DFT results

We ran DFT (r2SCAN) on wurtzite ZnO with Mg on 66.7% of the cation sites ((0001) film at 0% biaxial strain, one quasi-random Mg32Zn16O48 cell, uniform polarization reversal through the layered hexagonal structure) (remark: the same calculation in r2SCAN+rVV10 missed its lab check; real films switch at far lower fields) and found that its ideal coercive field from the steepest point of the switching energy profile, forward is 20.5 MV/cm and its homogeneous-switching coercive field from the path's steepest slope, backward is 20.5 MV/cm.
When the reaction CHCHCHC* → CHCHCH* + C* on Si-terminated tetragonal MoSi2(112) is calculated with harmonic transition-state theory on optB88-vdW//rev-vdW-DF2 (remark: the same calculation in rev-vdW-DF2 missed its lab check on barriers; the surface itself rearranges), the log10 k_b (s⁻¹ per site, unit coverages) at 300 °C is 5.5.
We ran transition-state theory on HSE06-D3(BJ)//r2SCAN+rVV10 on tetrakis(ethylmethylamido)hafnium adsorbed on a full inhibitor layer of aniline (bound by aniline + OH* → C6H6N* + H2O; 4.2 per nm²) on amorphous HfO2 film surface with an areal OH density of 6.7/nm² (1.19 nm² cell) (remark: not checked against measurements; crowded by its periodic images; one patch of a glass that a learned potential made; with estimated vibrations) and found that its common logarithm of k_des in s⁻¹ for the molecularly adsorbed species leaving intact at 150 °C is 11.2 and its common logarithm of k_des in s⁻¹ for the molecularly adsorbed species leaving intact at 250 °C is 13.0.
We ran r2SCAN + spin-orbit coupling + Boltzmann transport with a constant mean free path on monoclinic MoAl4 (space group Cm, no. 8) (r2SCAN structure, axes c < a < b) (remark: not checked against measurements) and found that its orbital magnetoresistance with the field perpendicular to the current (three-axis average, field × mean free path = 100 T nm) is 1.2 %, its orbital magnetoresistance with the field perpendicular to the current (three-axis average, field × mean free path = 1000 T nm) is 40 %, its longitudinal orbital magnetoresistance Δρ/ρ at Bℓ = 100 T nm, averaged over three axes is 0.42 % and its longitudinal orbital magnetoresistance Δρ/ρ at Bℓ = 1000 T nm, averaged over three axes is 13 %.